r2SCAN molecular dynamics gives the recoil ejection of O from the surface of α-quartz SiO2(0001) with 9.7 F per nm² (kick along the outward normal to the O atom, which has 2 O-Si bonds to the surface and lies 1.87 Å below the highest atom, 1.44 nm² cell at 0 K, one trajectory after a recoil of 12.62 eV) a kinetic energy of O along the surface normal at t = 4.5 fs of 10.31 eV, a kinetic energy of O along the surface normal at t = 9.67 fs of 6.76 eV, a kinetic energy of O along the surface normal at t = 16.24 fs of 3.57 eV, a kinetic energy of O along the surface normal at t = 25.05 fs of 2.27 eV, a kinetic energy of O along the surface normal at t = 34.27 fs of 1.47 eV and a kinetic energy of O along the surface normal at t = 48.98 fs of 0.73 eV.

rev-vdW-DF2 predicts that PtCl* dissociation into Pt* + Cl* over Si-terminated PtSi(011) (axis order b < a < c) (remark: this method puts whole depositions too far uphill) has a reaction energy E_rxn, non-interacting separate adsorbates of -0.35 eV.

HSE06 on r2SCAN+rVV10 geometries predicts that polar Pca2₁ ZrO₂ containing Nd on 6.25% of cation sites together with compensating O-site vacancies on 1.56% of O sites (stress-free, single Zr₃₀Nd₂O₆₃ special quasirandom structure, collective polarization reversal through the nonpolar tetragonal intermediate) (remark: not checked against measurements) has a ferroelectric switching energy barrier of 38.8 meV per formula unit.

G₀W₀@r2SCAN + r2SCAN relaxation energies predicts that a P dopant on a Si site in HfSiO₄ (space group I4₁/amd) (remark: the host's gap may be too narrow; not converged with the cell's size; not checked against measurements) has a transition level (+1/-1) above E_v of 6.23 eV.

RPBE//rev-vdW-DF2 predicts that the cleavage reaction N₂H₄(a) → 2 NH₂(a) on the NH-covered Ir(111) facet (7.8 NH per square nanometre) (simulation cell of 1.03 nm² in the surface plane) (remark: the layer rearranges into a higher form than its reference, and a lower one may exist; the barrier may be too high, as the path starts above the reactants' lowest state; the reactant is unbound in this method, so this means little) has a barrier height from the adsorbed reactant to the transition state of 0.77 eV.

CCSD(T)//ωB97X-D3(BJ) gives ion-pair production in the gas phase (e + Ti(O)H → TiH⁺ + O⁻ + e) (remark: not checked against measurements; some of this molecule's thresholds have a large triples correction) a thermochemical threshold E_th(0 K) of 12.43 eV.

harmonic transition-state theory on RPBE//rev-vdW-DF2 gives the reaction Ru(C6H6)(chd)* → Ru(C6H6)* + chd* on Ru(0001) precovered with 1.3 chd per nm² (1.59 nm² cell, chd: 1,3-cyclohexadiene) (remark: the search may have missed a lower arrangement of the layer; only an estimate, as no saddle converged; may be too fast, as any rise to the separated fragments isn't counted) a common logarithm of the reaction probability per surface collision from the gas phase at 300 °C, layer blocking not included of -41.8.

PBEsol predicts that Hf₀.₅Zr₀.₅O₂:Lu (12.5 cat%) in the monoclinic P21/c phase with compensating V_O on 3.12% of sites (zero stress, one Hf₁₄Zr₁₄Lu₄O₆₂ special quasirandom structure (SQS)) (remark: not checked against measurements) has an orientationally averaged ε_∞ of 4.95.

ωB97X-D3(BJ) predicts that gaseous Fe(NO) (name: nitrosyliron) (remark: a ground state's spin is unsure) has an iron–nitrogen distance of 1.791 angstrom.

r2SCAN-D4//ωB97X-D3(BJ) gives the AuF₂⁺ + F + 2e⁻ channel in electron ionization of gaseous AuF₃ (remark: not checked against measurements) a thermochemical threshold E_th(0 K) of 13.73 eV.

r2SCAN+rVV10 predicts that magnesium- and titanium-codoped wurtzite AlN, with 16.7% and 16.7% of cation sites occupied, respectively ((0001) epitaxial film, -3% biaxial strain, alloy modeled by one Al₃₂Mg₈Ti₈N₄₈ SQS) has an average Born effective charge of Al perpendicular to the c axis of 2.63 e, a mean c-axis Born effective charge of Al of 2.75 e, an average Born effective charge of Mg perpendicular to the c axis of 1.87 e, a mean c-axis Born effective charge of Mg of 2.02 e, an average Born effective charge of Ti perpendicular to the c axis of 3.47 e and a mean c-axis Born effective charge of Ti of 3.61 e.

r²SCAN predicts that polar orthorhombic (Pca21) HfO2 ((101) film at -3% biaxial strain, uniform polarization reversal with the polar and spacer layers swapping roles) (remark: not checked against measurements) has a ferroelectric switching energy barrier of 22.2 meV per formula unit and a spontaneous polarization P_s (half the switched charge along c) of 57.5 μC cm⁻².

r2SCAN+rVV10 predicts that the reaction O-H* + AlMe2(OiPr) → O-AlMe(OiPr)* + CH4 (first ligand exchange) on α-Al₂O₃(0001), hydroxylated, 15.3 bridging OH groups/nm² (1.37 nm² slab cell) has a ΔE_ZPE of the intrinsic activation barrier (adsorbed state → TS) of -0.09 eV, a ΔE_ZPE of the TS with respect to the separated reactants of -0.06 eV, a zero-point correction to E_ads before reaction of 0.03 eV and a change in the reaction energy on including ZPE, for separated reactants going to separated products of -0.01 eV.

r2SCAN on PBEsol geometries gives randomly placed Ir vacancies in IrAl (space group Pm-3m) (2.8 per 100 lattice sites, or 6% of the Ir sites) an approximate percentage of the projected density of states at E_F on Ir atoms of 95 % and an approximate percentage of the projected density of states at E_F on Al atoms of 5 %.

r2SCAN+rVV10 gives an α-In2Se3-type monolayer of In2S3 (at +4% biaxial strain, in a form that is polar, but stacked as AbBaC, on the polar form's lattice) (remark: not checked against measurements) a total energy minus that of the polar structure of 2.99 meV per 5-atom cell.

r2SCAN+rVV10 predicts that perovskite LaScO3 ((001) film at +3% biaxial strain, space group P21/m) (remark: not checked against measurements) has a mean distance between lanthanum and its coordinating neighbours of 2.528 angstrom, a length of the shortest bond to any lanthanum atom of 2.387 angstrom, an effective co-ordination number of lanthanum of 6.3, a maximum displacement of lanthanum atoms from their ideal sites of 0.27 angstrom, a mean distance between scandium and its coordinating neighbours of 2.124 angstrom and a length of the shortest bond to any scandium atom of 2.062 angstrom.